First-principles data

DFT (r2SCAN) run on orthorhombic-I HfO2 (Pbca, no. 61) finished: longest Hf bond length in the first coordination shell = 2.201 angstrom
DFT-PBEsol run on Ta4Mo3 (I4/mmm, no. 139) finished: formation energy from the elements = -0.2 eV/atom
DFT (r2SCAN) run on Y2TaMoCSi2 (Cm, no. 8), in the Y2CrMoCSi2 lattice finished: electronic DOS in a window of about ±0.2 eV centered on the Fermi energy = 0.362 states/eV per atom
DFT (r2SCAN) run on Y2TiAg6 (P6/mmm, no. 191) finished: calculated band-gap energy = 0.0 eV
EAM (force field) run on TiAlCu3 (R-3m), R-3m order with 57% unlike pairs finished: average volume per atom = 14 A^3/atom
revPBE0 run on NaLiGaSbS4 (P2/m, no. 10), in the NaLiScSbS4 lattice finished: calculated smallest direct gap = 2.412 eV
hybrid DFT (HSE06) run on CsRbPtH4 (I-4m2, no. 119), -1% uniaxial deformation along [100] finished: calculated band-gap energy = 3.5 eV
AM05 run on TaCr3Al2C2 (P3m1, no. 156) finished: formation energy from the elements = -0.2 eV/atom